First-principles data

r2SCAN+rVV10 gives the etch step CH3F(g) → CH3 (on 1 Zr) + F (on 1 Zr) (CH3F breaking its C-F bond) on bare ZrN(100) (1.36 nm² cell) (remark: not checked against measurements) an activation energy E<sub>a</sub>, referenced to the adsorbed state of 0.43 eV, an energy of the transition state relative to the isolated reactants of -0.13 eV and a transition-state energy relative to the final state, E<sub>TS</sub> − E<sub>FS</sub> of 3.42 eV.

CCSD(T)//ωB97X-D3(BJ) gives the gas-phase dissociative ionization e⁻ + Te(NH2)(NHtBu) → Te(NHtBu)⁺ + NH2 + 2 e⁻ (remark: not checked against measurements; a ground state's spin is unsure) a thermochemical threshold at 0 K of 9.67 eV.

DFT-r2SCAN predicts that an In atom (bonded to 6 O at 2.10 to 2.26 Å) in In-Zn-O in the amorphous phase (In:Zn at. ratio 2:1) (defect-free quenched configuration #5) (remark: such values missed their lab check, which had only other elements; a learned potential made the glass) has a quadrupole coupling constant C_Q of ¹¹⁵In of -174 MHz and an EFG asymmetry parameter η of 0.87.

DFT-PBEsol predicts that random substitution of tantalum by copper in Ta<sub>2</sub>N (P-3m1) (18% of Ta sites, equivalent to 12.1 per 100 total lattice sites) has a density of 14.2 g/cm³ and a ΔV/V<sub>0</sub> vs. the defect-free crystal with equal site count (uncertainty ≥ 0.5 percentage points) of -1.8 %.

DD-PBE0 on HSE06 geometries gives a defect pair of a Zr dopant on an Al site and a S dopant on a N site in wurtzite AlN (Q = +1, S = 1/2, point group ~Cs) a summed spin population Σρ(Al) of 0.17 electrons, a summed spin population Σρ(N) of 0.18 electrons, a summed spin population Σρ(S) of 0.07 electrons and a summed spin population Σρ(Zr) of 0.58 electrons.

r2SCAN+rVV10 gives a single Pt adatom supported on a MoSe<sub>2</sub> monolayer sheet a shortest distance to an Se atom at the most stable adsorption site of 2.39 angstrom, an adatom height at the lowest-energy site, relative to the outermost atom of the clean surface of 1.22 angstrom, a net Bader charge at the lowest-energy adsorption site of -0.13 e and an abs(m<sub>s</sub>) of the adatom from Hirshfeld partitioning, lowest-energy adsorption site of 0.00 Bohr magnetons.

B3LYP-D4/C-PCM gives the TS1 structure on the aqueous-phase pathway for Si–O scission of Si(OSiH<sub>3</sub>)<sub>3</sub>-OH (a molecular model of SiO<sub>2</sub>) by the NH<sub>2</sub>O⁻ anion (3 further explicit waters, etchant at 1 mol/L, associative path; at this point: Si-O forms and H transfer) a Si(central)–O(leaving) bond length of 1.636 angstrom, a magnitude of the imaginary frequency ν‡ of 117 1/cm, a forming Si–O bond distance of 2.405 angstrom and an attack angle relative to the bond to the leaving group of 79 deg.

r2SCAN molecular dynamics predicts that the recoil ejection of F from the surface of Si<sub>0.5</sub>Ge<sub>0.5</sub>(100)-(2×1) with one H on each dimer atom, then H replaced by F at 4.9 per nm² (momentum imparted along the outward normal to the topmost atom, F, held to the surface by 1 F-Si bond, 1.22 nm² surface cell at 0 K) (remark: not checked against measurements; may be off, as the trajectory didn't conserve energy well) has an estimated residual outward kinetic energy of F<sub>3</sub>Si after escape, for a recoil energy of 5.167 eV of 0.08 eV.

ωB97M-V/SMD//B3LYP-D4 predicts that the hafnium silicate model compound SiF<sub>3</sub>-OHf(OH)<sub>3</sub> undergoing Si–O cleavage by HF combined with H<sub>3</sub>O⁺ in aqueous medium (3 additional explicit water molecules, 1 M preassociated etchant, associative pathway) (remark: this method missed its lab check; the metal has fewer neighbors than in many solids, so may react far more easily than its film; the metal may hold too few waters; forms with a further bridge, which can be much lower, were left out) has a free energy of activation ΔG<sub>act</sub> (25 °C, max. rise from reactants or any prior minimum) of 37.1 kJ mol⁻¹ and a log10 k (Eyring, per bond, k in s⁻¹, 25 °C, 1 M preassociated etchant) of 6.3.

RPBE//r2SCAN+rVV10 predicts that the etch step Cl2(g) → Cl (on a further Si) + Cl (on a further Si), with the surface's Si-Si and Si-Si parted, and Si-F formed (the first reaction of Cl2 near the Si-Si back bond of (*Si)SiF3; once the site has reacted with 2 F2) on fluorine-terminated silicon (111) with one Si-F bond per top-layer atom (1.15 nm² surface cell) (remark: not checked against measurements; an adsorbed atom starts beneath the surface) has an adsorption energy E<sub>ads</sub> before reaction (negative = exothermic) of 0.14 eV.

HSE06 on r2SCAN geometries gives an O atom (bonded to 2 In and 2 Zn; 3.55 Å from the defect) at an O vacancy holding two H (charge 0; as two H on metals; the missing O was bonded to 2 In and 2 Zn; nearest metals In at 2.0 Å, Zn at 2.0 Å, Zn at 2.2 Å, In at 2.7 Å and Ga at 3.3 Å) in a-InGaZnO<sub>4</sub> cooled at a rate of 3 × 10¹² K/s (remark: such values missed their lab check; a learned potential made the glass; the sign means little, as η is near 1) a ¹⁷O quadrupole coupling constant (C_Q) of 3.45 MHz.

rev-vdW-DF2 gives the CF<sub>2</sub>C(O)CHC(CF<sub>3</sub>)O* → CF<sub>3</sub>C(O)CHC(CF)O* + F* step on a θ-CuAl<sub>2</sub>(101) slab with mixed Al/Cu termination (remark: this method missed its lab check; the saddle has no imaginary mode on a rigid slab) a forward activation barrier from the adsorbed reactant of 0.25 eV.

DD-r2SCAN + one-dimensional multiphonon theory with HSE06 coupling gives a defect pair of a Mg dopant on a Si site and a B dopant on a Si site in 4H-SiC (P6<sub>3</sub>mc) (Si(k) and Si(k) sites, total magnetization 2 μ_B (q = -1) and 1 μ_B (q = -2)) (remark: the spin is unsure; from an extrapolated curve; other routes probably dominate; such values missed their lab check badly, and real capture can be far faster) a direct non-radiative multiphonon capture cross-section for holes at 300 K, defect initially in charge state -2 of 3e-16 cm².

DFT-r2SCAN gives an intact N<sub>2</sub> molecule in the interstitial space of amorphous In–Ga–Zn oxide (In/Ga/Zn = 3/1/1) (remark: a learned potential made the glass; not checked against measurements; a lower hop is often missed; one hop doesn't show how mobile it is) a standard deviation across sites next to voids of the minimum single-jump diffusion barrier of N<sub>2</sub> (q = 0) of 0.68 eV.

HISS + transition-state theory with a kT/h prefactor predicts that an In dangling bond (backed by two P and one O) near the interface of Al2O3 on In-terminated InP(001) (0.4 Å into the InP from interface 2, the lower cation-terminated (001) face of InP against Al2O3, total charge +1, reaction: In-H + H in a bond of the channel → bare In + H2) (remark: one path at one site in one model; the bonds that change differ from those named; the reactants have a lower arrangement; not checked against measurements) has a log10(k<sub>forward</sub> [s⁻¹]), ZPE included, at 125 °C of 4.1 and a log10(k<sub>forward</sub> [s⁻¹]), ZPE included, at 400 °C of 7.9.

PBEsol on HSE06 geometries predicts that a defect pair of a Ti dopant on a Hf site and an Al dopant on a Si site in hafnon (HfSiO<sub>4</sub>) (charge +2, spin 3/2, about C1 symmetry, nucleus: Hf with 8 O at 2.05 to 2.31 Å, 4.05 Å from the atom with the most spin) has a local spin population from Voronoi analysis of -0.010 electrons.

HSE06 on r2SCAN geometries predicts that an O atom (bonded to 3 Ga at 1.85 to 1.95 Å) in In-Ga-O in the amorphous phase (In:Ga at. ratio 1:5) (defect-free quenched configuration #7) (remark: such values missed their lab check; a learned potential made the glass) has a ¹⁷O quadrupole coupling constant (C_Q) of 6.70 MHz.

ωB97M-V/SMD//B3LYP-D4 gives the aqueous cleavage of the Si-Si bond of SiH(OSiH3)(SiH3)-SiH3 (a cluster model of silicon's native oxide) by water (helped by H3PO4) (associative attack at 1 molar etchant, with 3 more water molecules included explicitly) (remark: this method missed its lab check) a reactant-complex free energy at 25 °C, referenced to the free reactants of 26.3 kJ mol⁻¹, a Gibbs energy of activation for TS1 measured from the separated reactants (Si-O formation and H transfer, 25 °C) of 117.0 kJ mol⁻¹, a relative free energy ΔG of the adduct IM1 at 25 °C (separated reactants taken as zero) of 102.7 kJ mol⁻¹, a free energy of the Si–Si cleavage transition state TS2 at 25 °C relative to the reactants at infinite separation of 122.6 kJ mol⁻¹, a Gibbs free energy of the second intermediate (bond cleaved, new group on the central atom) relative to the separated reactants at 25 °C of 91.0 kJ mol⁻¹ and a ΔG<sub>PC</sub> relative to isolated reactants (T = 25 °C) of -77.3 kJ mol⁻¹.

HSE06-D3(BJ)//r2SCAN+rVV10 gives the etch step Cl2(g) → Cl (held as an anion, near the surface but with no covalent bond to it) + Cl (on 1 Se) (Cl2 breaking its Cl-Cl bond) on monolayer WSe2 (1.51 nm² surface cell) (remark: not checked against measurements) a forward barrier from the adsorbed state of 1.38 eV, an E(TS) − E(separated reactants) of 1.04 eV and a back-reaction barrier of 0.26 eV.

B3LYP-D4/C-PCM gives aqueous-phase H<sub>3</sub>PO<sub>4</sub> attack cleaving the W–N linkage of the WO<sub>2</sub>(OH)-NHWO<sub>2</sub>OH cluster representing an oxidized tungsten nitride surface (pathway with the entering group first bound to the metal, at 1 M etchant with 3 more explicit waters) (remark: this method missed its lab check; the vibrations don't confirm a saddle; the metal has fewer neighbors than in many solids, so may react far more easily than its film; the metal may hold too few waters; ωB97M-V's barriers on metals are below measured ones; forms with a further bridge, which can be much lower, were left out) a free energy rise between the two structures that determine the ωB97M-V barrier (25 °C) of 28.0 kJ mol⁻¹.

r2SCAN+rVV10//rev-vdW-DF2 predicts that (CH3)3CNH2 adsorbed on Ru(0001) precovered with 2.9 tmm per nm² (1.02 nm² cell, tmm: trimethylenemethane) (remark: the same calculation in rev-vdW-DF2 missed its lab check on clean surfaces; it binds differently on the clean surface) has a ΔE<sub>ads</sub> relative to the clean surface (positive = weaker adsorption) of 1.21 eV.

DFT-r2SCAN predicts that vacancy-mediated Ge diffusion in RuTi (Pm-3m) (Ru sublattice, paired with V_Ru, rich limits at the elemental references or the onset of spontaneous vacancy formation, other compounds not considered) (remark: this method missed its lab check; an upper bound; diffusion in real samples may be far faster) has an E<sub>a</sub> for diffusion, equilibrium c<sub>v</sub>, Ru-rich of 6.96 eV and an E<sub>a</sub> for diffusion, equilibrium c<sub>v</sub>, Ti-rich of 5.26 eV.

r2SCAN+rVV10 predicts that the etch step *Ta + *OH + HCl(g) + H2O(g) → *Ta-Cl + H2O(g) + H2O(g) (HCl turning OH into H2O, with H2O as the proton's relay) on OH-terminated amorphous Ta<sub>2</sub>O<sub>5</sub> (4.7 OH nm⁻²) (initial-state d(Ta–O) = 1.90, 1.90, 1.90, 2.04, 2.09, 2.10 Å, 1.27 nm² surface cell) (remark: not checked against measurements; a better way to the gas may need less; one patch of a glass that a learned potential made; the surface is metastable, as it has a lower form) has an E<sub>des</sub> (both gaseous products together) of 1.98 eV.

r2SCAN ΔSCF on r2SCAN+rVV10 geometries gives a Hf atom (bonded to 4 N, and to N of the surface) of intact adsorbed Hf(NMe2)4 on clean cubic TaN(100) in a distorted geometry (at a coverage of 0.65/nm²) (remark: its lab check passed, but had no case like this; the thin slab distorts; the surface is metastable, as it has a lower form; the slab is probably too thin, so it may be 0.4 eV off; its calibration, in a metal, may not carry over; less sure for a transition metal in a compound) a BE(Hf 4f7/2) relative to the Fermi edge with single-line experimental calibration of 15.93 eV.

DFT (LDA) gives Zr-substituted wurtzite AlN (cation-site fraction 6.25%) with compensating cation vacancies (cation-site fraction 2.08%) ((0001) thin film, in-plane biaxial strain +3%, one Al<sub>44</sub>Zr<sub>3</sub>N<sub>48</sub> quasirandom supercell, homogeneous ferroelectric switching along the path through the planar h-BN-like configuration) (remark: the same calculation in r2SCAN+rVV10 missed its lab check; real films switch at far lower fields) a theoretical intrinsic coercivity from the steepest slope of the polarization-reversal path, forward of 14.0 MV/cm and an intrinsic coercive field from the maximum slope of the switching path, backward of 14.0 MV/cm.

DFT-r2SCAN predicts that a Ga atom (bonded to 4 O; 2.77 Å from the defect) at interstitial H (charge +1; as a hydroxyl; nearest metals In at 2.6 Å, In at 2.6 Å, In at 2.8 Å, Ga at 2.8 Å and Ga at 3.0 Å) in In-Ga-O in the amorphous phase (In:Ga at. ratio 2:1) (remark: such values missed their lab check; a learned potential made the glass) has a ⁷¹Ga quadrupolar coupling constant C_Q of -14.3 MHz and an EFG asymmetry parameter η of 0.76.

rev-vdW-DF2 gives the reaction Rh(EtCp)(chd)* → Rh(chd)* + (EtCp)* on Rh(111) precovered with 5.7 NH per nm² (1.57 nm² cell, chd: 1,3-cyclohexadiene) (remark: DFT didn't follow the whole path) a breaking Rh-C bond distance at the TS of 2.13 angstrom, an abs(ν<sub>imag</sub>) at the TS, rigid slab of 88 1/cm, a net atomic Bader charges summed over the adsorbate in the transition state of -0.01 e and a ZPVE correction to the forward barrier height of -0.05 eV.

harmonic transition-state theory on r2SCAN+rVV10//rev-vdW-DF2 predicts that the reaction Si2Cl6* → 2 SiCl3* on Co/Si-terminated CoSi(100) precovered with 1.9 (Cp) per nm² (surface cell area 1.56 nm²) (remark: the same calculation in rev-vdW-DF2 missed its lab check on clean surfaces' barriers; the barrier may be far too high, as the path may not begin at the reactant's lowest pose; the slab's lower magnetic state isn't used; may be too fast, as any rise to the separated fragments isn't counted) has a log₁₀ of the forward rate constant k<sub>f</sub> (s⁻¹) at 200 °C of -3.2, a log₁₀ of the forward rate constant k<sub>f</sub> (s⁻¹) at 300 °C of -0.4, a log₁₀ of the forward rate constant k<sub>f</sub> (s⁻¹) at 400 °C of 1.6 and a log10 of the reactive sticking coefficient at 300 °C, neglecting site blocking by the layer of -1.2.

DFT-PBEsol gives a single Zr adatom on Pd(100) a shortest interatomic distance to Pd at the top of the lowest hopping barrier of 2.28 angstrom, a height above the topmost atom of the clean surface at the saddle point of the lowest-barrier hop of 1.56 angstrom, a net Bader charge at the saddle point of the lowest-energy hopping path of 1.38 e and a magnitude of the adatom's Hirshfeld spin moment at the transition state of the lowest-barrier hop of 0.00 Bohr magnetons.

TASK gives interstitial C near the SiO<sub>2</sub>/4H-SiC interfaces on both polar faces (6.1 Å into 4H-SiC from interface 2, C face (000-1) of 4H-SiC against SiO<sub>2</sub>, bonded to 1 C + 2 Si at charge +2 and to 4 Si at charge -2) (remark: one site in one model; a lower state of another sort isn't counted; the defect moves or rebonds away from this site; its depth differs with its charge; the same calculation in HSE06 missed its lab check) an ε(-1/-2) − E<sub>VBM</sub>, 4H-SiC of 2.31 eV.

r2SCAN+rVV10 predicts that the reaction Cl* + H* → HCl(g) (recombinative desorption) at two bonded surface atoms (Ga-Cl and P-H) on (110) face of GaP, otherwise bare (1.25 nm² supercell) has a TS bond length of the new Cl-H bond of 1.57 angstrom, a saddle-point distance R(P···H) of the bond broken in the reaction of 1.73 angstrom, a saddle-point distance R(Ga···Cl) of the bond broken in the reaction of 2.46 angstrom and a TS imaginary frequency (lower bound) of 705 1/cm.

r2SCAN+rVV10 gives a C atom (in C8H20N3W; bonded to N and 3 C; one of 2 alike) of the adsorbed product of the step N-W(NtBu)2(NMe2)* + NH3 → N-W(NtBu)2(NH2)* + HNMe2 (earlier: W(NtBu)2(NMe2)2 binds at N-H and loses NMe2 as HNMe2) on β-Si<sub>3</sub>N<sub>4</sub> (0001) facet functionalized with NH<sub>2</sub> at 6.0/nm² and NH at 6.0/nm² (at a coverage of 0.67/nm²) (remark: the product may have lower forms) a C–N bond length of 1.45 angstrom, a C-C bond length (min) of 1.53 angstrom, a longest C–C bond length of 1.54 angstrom and a height h above the top non-H atom of the adsorbate-free slab of 3.4 angstrom.